Simulation summary

1. Sn2SiO6 (space group P42/mnm): GGA-PBE bulk modulus 199 GPa
2. Th3P4 (space group I-43d): r²SCAN bulk modulus 111 GPa; vs experiment: bulk modulus = 126 GPa
3. Au2In2Bi (space group P63/mmc): r²SCAN bulk modulus 76 GPa
4. TiAl₂ (space group P6/mmm): r²SCAN bulk modulus 117 GPa
5. LuIr₂B₂ (space group Fddd): r²SCAN bulk modulus 214 GPa
6. LaIn₃ (space group Pm3̄m): r²SCAN bulk modulus 55 GPa
7. Cs₂AgTaS₄ (space group Fddd): r²SCAN+rVV10 bulk modulus 19 GPa
8. Ru₃Ir (space group P6₃/mmc): r²SCAN bulk modulus 353 GPa
9. CsPbIO6 (space group P312): r²SCAN+rVV10 bulk modulus 49 GPa
10. LiIrAl₂ (space group Fm3̄m): r²SCAN bulk modulus 148 GPa
11. NiNb₂N₂ (space group I4/mmm): r²SCAN bulk modulus 292 GPa
12. CuScS₂ (space group R3m): r²SCAN bulk modulus 89 GPa
13. MoSi2-type HfPd₂: GGA-PBE bulk modulus 157 GPa
14. Ru₂Ga₃ (space group I4/mmm), spin-unpolarized: r²SCAN bulk modulus 192 GPa
15. Pd₆Al₂Si (space group P6̄2m): r²SCAN bulk modulus 164 GPa
16. RbRuOF₄ (space group P2₁/m): r²SCAN+rVV10 bulk modulus 26 GPa